First-principles data

r2SCAN meta-GGA gives a neutral S-on-Se antisite (site 2 of 2) in a sheet of Zr3S2Se4 (vs. pure elements, 27 atoms/cell) an E_f of -0.38 eV.

GGA-PBEsol gives Ti8Pb3SiN4 [R-3m] an elastic stiffness coefficient c33 of 246.3 GPa, an elastic stiffness coefficient c44 of 40.55 GPa, a largest normal-mode wavenumber at the simulation cell's Brillouin-zone center of 623.1 cm-1, a ΔH_mix relative to Ti2PbN (R-3m) and Ti2SiN (R-3m) of 33.28 meV atom⁻¹, a Hill-averaged Poisson ratio of 0.310 and a longitudinal acoustic velocity (polycrystalline average) of 5.347 km/s.

GGA-PBEsol predicts that a neutral Pt-on-Mo antisite in MoPt3 [P4/mmm] (calculated in a cell of 36 atoms) has a density of states within about 0.4 eV of the Fermi energy of 0.834 states/eV per atom.

r2SCAN meta-GGA predicts that Sb substituting for Sn (site 3 of 3) in Au5InSn6 [P-3m1] (1 in 18) (remark: doubtful: it includes the strain energy of another functional's geometry) has a substitution energy E_sub of 0.24 eV.

SevenNet-l3i5 (machine-learned potential) gives Rh4Ni [I4/m] a modulus of rigidity (Hill average) of 95.57 GPa, a VRH-averaged elastic modulus E of 255.5 GPa, an elastic stiffness coefficient c11 of 358.7 GPa, an elastic stiffness coefficient c12 of 196.6 GPa, an elastic stiffness coefficient c13 of 225.7 GPa and an elastic stiffness coefficient c33 of 335.4 GPa.

r²SCAN+D3(BJ) gives Te substituting for Se (site 3 of 5) in NbMo3S3Se5 [Cm] (1 in 10) a density of states within about 0.4 eV of the Fermi energy of 0.325 states/eV per atom.

r2SCAN meta-GGA gives silica [P212121] a formation energy per atom of -3.01 eV/atom. Experiment gives SiO2 (α quartz, P3121) a formation enthalpy of -911 kJ/mol, or -3.15 eV/atom (298.15 K).

GGA-PBEsol gives a neutral In vacancy in indium arsenate [I41/amd] (calculated in a cell of 36 atoms) a maximum atom-resolved spin moment of 0.487 μ_B.

GGA-PBEsol predicts that Be substituting for Al (site 1 of 2) in D022 niobium trialuminide (16.7% Be doping) has a density of states within about 0.4 eV of the Fermi energy of 0.321 states/eV per atom.

r2SCAN meta-GGA predicts that CoSn4 (100) [P4/nbm] (9.3 Å slab) has a vacuum work function of 4.30 eV.

HSE06 hybrid DFT gives Ba6PdAg5 [Cmmm] (remark: doubtful: it includes the strain energy of another functional's geometry) a formation energy per atom of -0.28 eV/atom.

GGA-PBEsol predicts that Mn substituting for Ni (6-fold site) in ScNi5 [P6/mmm] (3.33% Mn doping) has a density of states within about 0.4 eV of the Fermi energy of 1.139 states/eV per atom, a spin polarisation near the Fermi level of -16.76 %, a net spin magnetisation per cell of 9.98 μ_B and a maximum atom-resolved spin moment of 3.020 μ_B.

GGA-PBEsol predicts that AuSnSb2 (100) [Cmmm] (5.9 Å slab) (remark: doubtful) has a density of states within about 0.2 eV of the Fermi energy of 0.487 states/eV per atom.

GGA-PBEsol predicts that As substituting for Te (4-fold site) in K2Te5 [C2/m] (1 in every 20 substituted) has a theoretical HOMO-LUMO energy gap ΔE_HL of 0.000 eV.

DFT-LDA predicts that a sheet of InGaSeTe [P63mc] (1L) (remark: doubtful: it includes the strain energy of another functional's geometry) has a formation energy per atom of -0.33 eV/atom.

HSE03+SOC predicts that the (11-20) surface of CaCuSb [P63/mmc] (6.6 Å film) has a theoretical VBM–CBM gap of 0.93 eV.